Q: What does CHGNet 0.3.0 (machine-learned potential) give for F1 H2 Tl3 [Immm, No. 71] (at 1.5 GPa)?
A: The lowest zone-center optical phonon frequency (negative if imaginary) is -139.9 1/cm.

Q: What does GGA-PBEsol give for Al1 Ga5 P1 Sb5 [P3m1, No. 156] (lattice fixed to that of Ga5AlPAs5)?
A: The computed band gap is 0.00 eV.

Q: What does HSE06+D3 give for Cl1 H3 Sn1 [Cmc2_1, No. 36] (at 4 GPa)?
A: The lowest zone-center optical phonon frequency (negative if imaginary) is 37.66 1/cm.

Task: estimate the GGA-PBEsol result for Al3 B1 N4 [P-43m, No. 215] (biaxial ε_∥ = +1%, (110) plane) (remark: without LO-TO splitting).
Answer: highest Γ-point phonon frequency 753 1/cm

Q: What does r2SCAN+SOC give for Rh6 Sc1 Zr1 [P4/mmm, No. 123]?
A: The atomic volume is 15.0 A^3/atom.

Task: estimate the MACE-MPA-0 (machine-learned potential) result for Ag1 Au3 Zn4 [R-3m, No. 166] (at 20 GPa) (remark: without LO-TO splitting).
Answer: highest Γ-point phonon frequency 205 1/cm

Q: What does rVV10 give for Cd1 Sn1 Te2 [P3m1, No. 156] (+3% biaxial (0001) strain at constant perpendicular cell length)?
A: The strain-induced change in total energy is 12.97 meV/atom and the mean in-plane stress σ_∥ (positive = tensile) is 1.737 GPa.

Q: What does MACE-MPA-0 (machine-learned potential) give for Ag2 Ge1 Mg1 O4 [I-4, No. 82]?
A: The formation energy per atom is -1.47 eV atom⁻¹.